formula  system  method  remark  segregation energy at the most stable site, relative to a substitutional site in bulk NiAl (negative = favorable segregation) [eV]
cobalt substituting for aluminum at the Σ9 (221)[1-10] symmetric tilt grain boundary in CsCl-type NiAl  0.74 nm² per solute atom  r2SCAN  not checked against measurements  -0.21
Mn_Ni at the CSL interface between NiAl(110) and bcc Ta(110)  one impurity atom per 0.70 nm², near-coincidence match of 2:3 surface cells, in-plane rotation 0°, misfit accommodated by straining the tantalum 0.1% and 0.1%  r2SCAN  not checked against measurements; an idealized interface, with no sites tried inside the Ta  -0.45